DFT results

Within r2SCAN, the P(C) defect (next to 6 Mo) in NbMo3C2N2 [P3m1] (sublattice concentration 1/8) is found to have a substitutional energy of 0.31 eV. A nanosheet of GeCrTe3 [R-3] (layer number N = 1) was studied in PBE+D3(BJ), where its highest spin magnetic moment among all atomic sites equals 2.821 μB. Within r2SCAN, BaMgC2O6 (11-20) [R-3m] (10.1-Å-thick slab) is found to have a calculated Eg^dir of 4.495 eV. Within LDA, ordered Ge0.75Si0.25 (10-10) [P63mc] (3.4 Å thick hydrogen-passivated film) is found to have an ionization potential of 4.99 eV. Within PBEsol, S substituting for Sb (site 1 of 2) in In3AsSb2 [Imm2] (under -0.75% of biaxial strain in the (100) plane ({110} on the underlying cubic axes), 25% S) is found to have a cell length a of 4.486 angstrom, a cell parameter along the b axis of 4.468 angstrom, a c of 18.93 angstrom, a mean dopant–neighbour distance over the 4 closest atoms of 2.664 angstrom and a lattice volume change on a per-atom basis of -1.710 %. The Ta(Te) defect in WTeO6 [R-3] (+1% biaxial strain in the (0001) plane (indexed on the ordered cell), 1 in 4) was studied in PBE (remark: doubtful: the moment doesn't fit the electron count, so bands are partly filled on this k-mesh), where its total spin magnetic moment of the cell equals 0.852 μB and its highest spin magnetic moment among all atomic sites equals 0.044 μB. ordered In0.8Ga0.2P0.2As0.8 (100) [I-4m2] (4.2-Å-thick slab) was studied in HSE06, where its ionization potential equals 5.49 eV. A sheet of In4BrCl3 was studied in BLYP (remark: doubtful), where its CBM depth below vacuum equals 2.30 eV. zinc-blende AlP (110) (9.6-Å-thick slab) was studied in HSE06, where its ionization potential equals 6.21 eV. Within PBE+D3(BJ), ordered MoS0.5Se1.5 [P-6m2] is found to have a calculated largest eigenvalue gap in the neighborhood of the Fermi level of 0.469 eV and a calculated energy gap between occupied and unoccupied states of 0.469 eV. A neutral Al interstitial in LiAlO2 [P41212] (32-atom cell) was studied in PBEsol, where its total spin magnetic moment of the cell equals 1 μB and its highest spin magnetic moment among all atomic sites equals 0.038 μB. Within PET-OMat-S (machine-learned potential), Hf3ZrPt4Ge4 [P-43m] is found to have a Hill shear modulus of 56.68 GPa, a Hill Young's modulus EH of 150.4 GPa, a highest Γ-point phonon frequency of the simulation cell of 222.7 1/cm, an enthalpy of mixing ΔH_mix from the F-43m end members ZrPtGe and HfPtGe of -0.585 meV/atom, a νH of 0.327 and a longitudinal wave speed cL in a polycrystal of 4.299 km s⁻¹.